transition-state theory on rev-vdW-DF2//r2SCAN+rVV10 gives the reaction Mo(PhEt)2 → Mo(PhEt)* + PhEt (Mo(PhEt)2 = bis(ethylbenzene)molybdenum) on Cl-covered m-HfO₂(1̄11) (terminal: 2.3 nm⁻², bridging: 6.9 nm⁻²) (1.31 nm² cell, gas at 10 Pa) (remark: not checked against measurements; includes the strain of a crowded layer) a Arrhenius activation energy of desorption of the gaseous product (250 °C) of 0.49 eV and a log10 of the rate constant of desorption of the gaseous product in s⁻¹ (250 °C) of 12.0.

transition-state theory on r2SCAN+rVV10 predicts that the reaction Ru(EtCp)2 → C14H17Ru* + H* (by C-H scission; Ru(EtCp)2 = bis(ethylcyclopentadienyl)ruthenium) at a full inhibitor layer of aniline (bound by aniline → C6H6N* + ½ H2; 3.9 per nm²) on clean (100) facet of Cu (1.01 nm² cell, gas at 10 Pa) (remark: not checked against measurements; crowded by its periodic images; with estimated vibrations) has a Arrhenius activation energy of the reaction from the adsorbed state (250 °C) of 2.67 eV, a log10 of the prefactor of the reaction from the adsorbed state in s⁻¹ (250 °C) of 13.7 and a log10 of the rate constant of the reaction from the adsorbed state in s⁻¹ (250 °C) of -12.0.

transition-state theory on optB88-vdW//r2SCAN+rVV10 predicts that bis(ethylbenzene)molybdenum adsorbed on a full inhibitor layer of butanethiol (bound by BuSH → C4H9S* + ½ H2; 6.1 per nm²), less one molecule per cell, on clean (110) facet of W (1.48 nm² cell) (remark: not checked against measurements; a structure isn't fully relaxed; the reference layer relaxed to a lower form; with estimated vibrations) has a log10 of the rate constant of molecular desorption in s⁻¹ (150 °C) of 10.1, a log10 of the rate constant of molecular desorption in s⁻¹ (250 °C) of 11.7 and a log10 of the rate constant of molecular desorption in s⁻¹ (350 °C) of 12.8.

transition-state theory on optB88-vdW//r2SCAN+rVV10 predicts that the reaction CCTBA → Co2(CO)5(C6H10)* + CO* (CCTBA = dicobalt hexacarbonyl tert-butylacetylene) at a full inhibitor layer of aniline (bound by aniline → C6H6N* + ½ H2; 4.5 per nm²) on clean TiN(100) (1.78 nm² cell, gas at 10 Pa) (remark: not checked against measurements; from a constrained structure, not a true saddle; with estimated vibrations) has a Arrhenius activation energy of the reaction from the adsorbed state (250 °C) of 5.17 eV, a log10 of the rate constant of the reaction from the adsorbed state in s⁻¹ (250 °C) of -36.9 and a log10 of the reaction probability per collision (250 °C) of -49.0.